Crystal & Symmetry & System & Functional & H–Hf bond length at the defect [Å] \\
\hline
HfZrO4 & Pc & vacancy of O next to interstitial H, polar orthorhombic phase, Hf and Zr in alternate (001) planes, charge -1, at a 4-fold site of O, C1 symmetry & HSE06 at r2SCAN's lattice & 1.992 \\